{"formula": "Sr2LaFe3O9", "sg": "No. 164", "xc": "DFT (r2SCAN)", "unit cell dimension a [angstrom]": 5.449, "c lattice constant [angstrom]": 6.668, "theoretical density [g/cm3]": 6.059, "⟨dNN⟩ [angstrom]": 2.080}